DFT results

1. zinc zirconate [R3c], Zn-site In (In_Zn), 1 in 8: PBEsol energy of substitution 1.81 eV
2. ordered Ge0.25Si0.75 [P3m1], neutral Si monovacancy (V_Si) (site 9 of 9), 36-atom cell, Si-rich: TPSS (remark: doubtful: it includes the strain energy of another functional's geometry) defect formation energy 2.52 eV
3. monoclinic KO3Cl (010) [P21/m], 16.8 Å film: r2SCAN γ_surf 0.24 J m-2
4. ordered InAs0.25P0.75 [P-43m], P-site Sn (Sn_P), 1 in 12: PBE energy of substitution 1.53 eV
5. InGaAlAs3 (010) [Imm2], 8.2 Å film: PBEsol+D3 electron affinity (EA) 4.10 eV
6. ordered AlSe0.5S0.5 [R3m], 2D sheet, 1 layer: r²SCAN+D3(BJ) calculated Eg^dir 3.073 eV
7. ZrTiN [Pmn21]: r2SCAN a 3.171 Å, b-axis length 5.199 Å, lattice parameter c 5.183 Å
8. aluminum antimonide (110), 10.9 Å film: PBE ionisation energy 4.82 eV [observed: ionisation energy = 5.22 eV (single crystal, (110) face, 2e+17 carriers per cm³, 300 K, p-type, photoemission threshold)]
9. vanadium nitride (11-20) [P63mc], 4.5 Å film: PBE work function Φ 3.75 eV [observed: VN (Fm-3m): work function = 3.56 eV]
10. Pd3B [Pnma], B-site C (C_B), 25% C: LDA near-Fermi-level density of states (DOS, window half-width ≈ 0.4 eV) 0.417 states/eV per atom
11. GaSe, sheet: LDA ionisation energy 6.05 eV
12. PtNiGeSi [Pmn21], (100) surface, 3.6 Å film: PBE work function Φ 4.81 eV
13. TaCrC2 [P-6m2]: PBE a 3.578 Å, lattice parameter c 4.224 Å, ρ_calc 9.110 g/cm3, mean nearest-neighbor separation 2.066 Å, shortest interatomic distance 2.066 Å
14. HfSi5C4Ge2 [Pmm2]: GFN1-xTB (tight binding) near-Fermi-level density of states (DOS, window half-width ≈ 0.4 eV) 0.065 states/eV per atom
15. ScGe2SbS5 [P3m1], 2D sheet, 1 layer: rev-vdW-DF2 mean nearest-neighbor separation 2.639 Å, thickness t measured between outermost atomic centres 12.48 Å, a 3.814 Å
16. PdAl [P213], (001) surface, 4.9 Å film: SevenNet-l3i5 (machine-learned potential) γ_surf 1.26 J m-2